At the r2SCAN+rVV10 level, TlSnAsSe3 (space group P21/m) shows a ⟨q_Bader⟩(Tl) of 0.54 e, a ⟨q_Bader⟩(Sn) of 0.88 e, a ⟨q_Bader⟩(As) of 0.64 e and a ⟨q_Bader⟩(Se) of -0.69 e.
At the r2SCAN level, AlP3O9 (space group P-3c1, no. 165) shows a ⟨q_Bader⟩(Al) of 2.64 e, a ⟨q_Bader⟩(P) of 3.92 e and a ⟨q_Bader⟩(O) of -1.60 e.
According to r2SCAN, Ga4Ir2YLa (space group Amm2, no. 38) has a ⟨q_Bader⟩(La) of 1.47 e, a ⟨q_Bader⟩(Y) of 1.73 e, a ⟨q_Bader⟩(Ir) of -1.66 e and a ⟨q_Bader⟩(Ga) of 0.03 e.
At the r2SCAN+rVV10 level, AgRb4I2Br (space group P2/m, no. 10) shows a ⟨q_Bader⟩(Rb) of 0.81 e, a ⟨q_Bader⟩(Ag) of -0.73 e, a ⟨q_Bader⟩(I) of -0.82 e and a ⟨q_Bader⟩(Br) of -0.85 e.
At the r2SCAN+rVV10 level, K2RbTe3 (space group Cmcm, no. 63) shows a ⟨q_Bader⟩(Rb) of 0.79 e, a ⟨q_Bader⟩(K) of 0.79 e and a ⟨q_Bader⟩(Te) of -0.79 e.
According to r2SCAN, RhNiB (space group F-43m, no. 216) has a ⟨q_Bader⟩(Ni) of 0.20 e, a ⟨q_Bader⟩(Rh) of -0.20 e and a ⟨q_Bader⟩(B) of -0.01 e.
According to r2SCAN+rVV10, C15H12ClN3O (space group P-1, no. 2) has a ⟨q_Bader⟩(C) of 0.14 e, a ⟨q_Bader⟩(H) of 0.08 e, a ⟨q_Bader⟩(O) of -1.19 e, a ⟨q_Bader⟩(N) of -0.52 e and a ⟨q_Bader⟩(Cl) of -0.26 e.
At the r2SCAN level, Mn3Al (space group Pmmm) shows a ⟨q_Bader⟩(Mn) of -0.15 e and a ⟨q_Bader⟩(Al) of 0.44 e.
At the r2SCAN level, Cu3O4 (space group Ibam, no. 72) shows a ⟨q_Bader⟩(Cu) of 1.29 e and a ⟨q_Bader⟩(O) of -0.97 e.
According to r2SCAN, PtLa4O7 (space group C2/m, no. 12) has a ⟨q_Bader⟩(La) of 2.10 e, a ⟨q_Bader⟩(Pt) of 0.75 e and a ⟨q_Bader⟩(O) of -1.31 e.
According to r2SCAN+rVV10, C13H5F5O2 (space group P21, no. 4) has a ⟨q_Bader⟩(C) of 0.39 e, a ⟨q_Bader⟩(H) of 0.11 e, a ⟨q_Bader⟩(O) of -1.16 e and a ⟨q_Bader⟩(F) of -0.67 e.
At the r2SCAN+rVV10 level, Am2CuCsSe4 (space group Cmcm, no. 63) shows a ⟨q_Bader⟩(Cs) of 0.77 e, a ⟨q_Bader⟩(Cu) of 0.40 e, a ⟨q_Bader⟩(Am) of 1.59 e and a ⟨q_Bader⟩(Se) of -1.09 e.